orthorhombic ruthenium niobium oxide RuNbO4 [No. 65] (-0.8% strain applied along the [100] axis) was studied in DFT-PBE, where its lattice parameter along the a axis equals 6.644 Å, its cell length b equals 6.727 Å, its length of lattice vector c equals 3.065 Å, its crystallographic density D_x equals 6.255 g/cm3, its average nearest-neighbor distance equals 2.010 Å and its shortest center-to-vertex distance in the O coordination polyhedron equals 1.999 Å. tetragonal ordered Cd0.5Zn0.5Te [No. 115] (under biaxial strain of +2.4% in the (110) plane, other dimensions fixed) was studied in PET-OMat-S (machine-learned potential) (remark: without LO-TO splitting), where its highest Γ-point phonon frequency equals 152 1/cm. Cs2Mn3O4 [C2/c] was studied in DFT-r2SCAN, where its magnetic moment per atom equals 0.00 μB per atom. monoclinic ordered Zr0.25Ti0.75O2 [No. 12] (under biaxial strain of +1% in the (001) plane) was studied in DFT (LDA), where its first-shell Zr bond distance (max.) equals 2.070 Å and its ε_⊥ (normal to the (001) plane) equals -1.286 %. Experimentally, unstrained Fe3O4 (magnetite, inverse spinel, Fd-3m) has a density of 5.18 g/cm³. Within DFT-PBE, magnetite (iron(II,III) oxide) [No. 227] (under biaxial strain of +1.2% in the (001) plane) (remark: not the ground state) is found to have a crystallographic density D_x of 4.940 g/cm3, an average nearest-neighbor distance of 1.974 Å, a shortest center-to-vertex distance in the Fe coordination polyhedron of 1.941 Å, a first-shell Fe bond distance (max.) of 2.098 Å and an ε_⊥ (normal to the (001) plane) of -1.600 %. CdI2-type palladium ditelluride (external pressure of 2 GPa) was studied in PET-MAD-S 1.6 (machine-learned potential) (remark: without LO-TO splitting), where its highest Γ-point phonon frequency equals 181 1/cm. Within PET-MAD-S 1.6 (machine-learned potential), tetragonal tin lead silicide Sn2PbSi [No. 115] is found to have a G_VRH of 19.68 GPa, an isotropic Young's modulus in the Voigt–Reuss–Hill (VRH) scheme of 51.47 GPa, an elastic stiffness coefficient c11 of 75.85 GPa, an elastic stiffness coefficient c12 of 25.85 GPa, an elastic stiffness coefficient c13 of 34.79 GPa and an elastic stiffness coefficient c33 of 59.39 GPa. Within WC, tetragonal antimony tetroxide [No. 136] (remark: doubtful: it includes the strain energy of another functional's geometry) is found to have a total energy with respect to the C2/c structure of 190.7 meV/atom. Within AM05, hexagonal ordered W0.5Mo0.5Rh3 [No. 187] is found to have a calculated electronic band gap of 0.00 eV. hexagonal intermetallic SrAu5 [No. 191] was studied in DFT-PBE (remark: doubtful), where its mean density of states in a window of roughly ±0.2 eV centred on E_F equals 0.396 states/eV per atom. Within DFT-PBE, tetragonal intermetallic TiNiCuAl [No. 99] is found to have a mean density of states in a window of roughly ±0.2 eV centred on E_F of 0.800 states/eV per atom, an average Fermi velocity of 3.582 10⁵ m/s, a spin polarisation of the electronic states near the Fermi level of 16.04 %, a maximum spin magnetic moment on a single atom of 0.440 Bohr magnetons, a direction-averaged Drude plasma frequency of 5.213 eV and an intraband plasma frequency ω_p (E ∥ ab) of 5.604 eV. When ZrSi (Pnma) is measured, the band gap is 0 eV (B27, metallic, no gap). Within DFT-PBE, alpha-ZrSi [Pnma] is found to have a calculated electronic band gap of 0.00 eV.